At the PBEsol ΔSCF on r²SCAN geometries level, the F–Y complex (F_O–Y_Hf) in monoclinic HfO2 (space group P21/c) (charge 0, on the O site with 3 Hf at 2.04 to 2.14 Å, atom: Y with 6 O at 2.15 to 2.33 Å and 1 F at 2.24 Å, part of the defect) (remark: such values missed their lab check, which had only other elements) shows a core-level Y 3d binding-energy shift (relative to Y on Hf's site at charge -1) of 0.54 eV.